Calculated properties

At the ωB97X-D3(BJ) level, the HfI$_4$ + H → HfI$_3$ + HI abstraction transition state in the gas phase (doublet path) shows a magnitude of the imaginary wavenumber of 54 1/cm, a r_Hf–H (extra reactant–reactant bond) of 2.61 Å, a MBO(Hf–H) for the additional bond between reactants 1 and 2 of 0.14, a Hirshfeld charge of the first reactant fragment of -0.03 e and a net spin population (α − β) on the first reactant moiety of 0.97.
According to harmonic transition-state theory on rev-vdW-DF2, HF* → F* + H* on F-precovered Mo(110) (10.7 F atoms/nm²) (1.12 nm² cell) (remark: this method missed its lab check on clean surfaces' barriers; the layer rearranges into a higher form than its reference, and a lower one may exist; the layer has a lower arrangement that the search missed) has a log10 of the backward rate constant in site⁻¹ s⁻¹ at 300 °C and unit coverages of -0.3.
According to RPBE//rev-vdW-DF2, SiClF* dissociation to SiCl* + F* over the Ru/Si-terminated CsCl-type RuSi(110) slab has an energy barrier for the surface reaction from the adsorbed initial state of 0.76 eV.
According to PBEsol, polar orthorhombic HfO$_2$ (space group 29) with cation-site Sb at 18.8% and compensating O vacancies on 4.69% of the O sublattice (stress-free, one quasi-random Hf26Sb6O61 cell, uniform polarization reversal with the polar and spacer layers swapping roles) (remark: the same calculation in r2SCAN+rVV10 missed its lab check; another path to the same state is lower; real films switch at far lower fields) has an E$_c$,int from the path's maximum slope, forward direction of 8.9 MV/cm and an E$_c$,int from the path's maximum slope, backward direction of 3.3 MV/cm.
At the CCSD(T)//ωB97X-D3(BJ) level, the process GaF$_2$I(g) + e⁻ → GaFI(g) + F⁺(g) + 2e⁻ (remark: not checked against measurements) shows a thermochemical threshold at 0 K of 22.52 eV.
According to r2SCAN ΔSCF on r2SCAN+rVV10 geometries, a Si atom (in C3H9Si; bonded to 3 C, and to O of the surface) of reacted SiMe3Cl (split into C3H9Si (on O) and Cl (on Zr)) on bare m-ZrO$_2$($\bar{1}$11) surface (coverage 0.75 per nm²) (remark: not checked against measurements; other products may be lower) has a Si 2p3/2 XPS chemical shift vs. Si bonded to 3 C and one Cl in gas-phase TMCS of -1.04 eV, an initial-state part of the Si 2p3/2 shift (relative to Si bonded to 3 C and Cl in gaseous SiMe3Cl) of -0.03 eV and a final-state (screening) part of the Si 2p3/2 shift (relative to Si bonded to 3 C and Cl in gaseous SiMe3Cl) of -1.01 eV.
At the PW6B95-D3(BJ)//ωB97X-D3(BJ) level, the gas-phase silylation Ga(CH3)3 + SiHCl3 → Ga(SiCl3)(CH3)2 + CH4 (remark: not checked against measurements) shows an enthalpy change from reactants to products at 298 K of -44.5 kJ/mol.
According to HSE06 on r2SCAN geometries, an H atom (neighbours Zn at 1.69 Å (which has 4 O), In at 2.04 Å (4 O); nearest O at 2.35 and 2.56 Å) at interstitial H (charge 0; as H on metal; nearest metals Zn at 1.7 Å, In at 2.0 Å, Zn at 3.1 Å, In at 3.2 Å and Ga at 3.3 Å) in In-Ga-Zn oxide (amorphous, 2:1:2 metal atomic ratio) (remark: a learned potential made the glass; the structure isn't a minimum in HSE06; this form is never the stable one in HSE06) has an A$_{iso}$(¹H) of 639 MHz, a ¹H HFCC (smallest-magnitude principal component) of 636 MHz, a principal hyperfine parameter A$_{ii}$ of ¹H (second largest in magnitude) of 638 MHz and a largest-magnitude principal value of the ¹H hyperfine tensor of 643 MHz.
According to HSE06, SnO (monolayer, free-standing), defect: V_O (remark: an unsure charge correction; such values missed their lab check) has a transition level ε(2+/1+) measured from the VBM of 1.36 eV, a transition level ε(2+/1+) measured down from the CBM of 2.63 eV and a defect level ε(+2/+1) with respect to the vacuum level of -4.74 eV.
According to transition-state theory on r2SCAN+rVV10, (1-ethyl-1,4-cyclohexadiene)(ethylbenzene)ruthenium adsorbed on a full inhibitor layer of trimethoxy(propyl)silane (bound by Si(nPr)(OMe)3 → SiC5H13O2* + CH3O*; 1.7 per nm²), less one molecule per cell, on clean TiN(100) (1.78 nm² cell) (remark: not checked against measurements; with estimated vibrations) has an Arrhenius activation energy E$_a$,des for desorption of the intact molecule, T = 250 °C of 1.08 eV, a log10 A (s⁻¹), molecular desorption, 250 °C of 19.1, a log10 of the first-order rate constant for molecular desorption in s⁻¹ at 150 °C of 6.2, a log10 of the first-order rate constant for molecular desorption in s⁻¹ at 250 °C of 8.7 and a log10 of the first-order rate constant for molecular desorption in s⁻¹ at 350 °C of 10.3.
According to ωB97M-V//PBE0-D3(BJ), the gas-phase reaction CH3CH2I → C2H5 + I has a molar enthalpy of reaction at 298 K of 221.3 kJ/mol.
At the HSE06 on r2SCAN geometries level, an O vacancy (charge +1; the missing O was bonded to 1 In and 3 Zn; nearest metals In at 1.8 Å, Zn at 2.2 Å, Zn at 2.4 Å, Zn at 2.5 Å and Ga at 3.5 Å) in a-InGaZnO$_4$ obtained at a quenching rate of 270 K ps⁻¹ (remark: not checked against measurements; a learned potential made the glass; it may ionize in a larger cell; this form is never the stable one in HSE06) shows a second-moment width √M$_2$ of the full In, Ga and H ESR hyperfine envelope of 373.0 mT, a standard deviation of the full EPR spectrum due to In, Ga and H hyperfine splittings excluding the largest-contributing nucleus of 12.2 mT and an effective fraction of the ~170-atom cell over which the spin is delocalised (participation ratio) of 0.036.
According to CCSD(T)//ωB97X-D3(BJ), the gas-phase dissociative ionization e⁻ + ZrH2 → ZrH⁺ + H + 2 e⁻ (remark: not checked against measurements) has a thermochemical threshold at 0 K of 9.63 eV.
According to r2SCAN+rVV10, a top Zn atom (originally bonded to 4 Cl) carrying 2 NMe2 (the surface has 2 Cl fewer) on δ-ZnCl2(100) (1.82 nm² cell) has a Zn Bader charge of 1.16 e, a sum of the Bader charges of the ligands of -0.93 e, a distance the Zn atom is displaced outwards of 0.23 Å, a length of the shortest bond between Zn and a surface atom of 2.32 Å and a number of surface atoms still bonded to the Zn atom of 2.
According to HSE06, regular Al-O bond near the a-HfO$_2$/a-Al$_2$O$_3$ interface (0.3 Å into the amorphous Al2O3 from interface 2, total charge 0, reaction: among the atoms of Al-O + H2, a step that breaks H-H and forms Hf-H, Hf-H and O-H) (remark: one path at one site in one model; not checked against measurements) has a formation energy of the initial state from the neutral site and gas-phase H$_2$ of 0.65 eV and an energy of the final state with respect to the neutral site plus free H$_2$ of 1.49 eV.
At the r2SCAN + Landauer transport level, the hcp Ru(0001) / melt-quenched TiN (thickness ≈ 5 Å) / hcp Ru(0001) trilayer (mean of 3 small samples, listed from the bottom up, close-packed rows parallel) (remark: this method missed its lab check on sharp joins of pure metals; a learned potential made the glass; the film has reacted with the leads) shows an area-specific resistance of 2.42 fΩ m².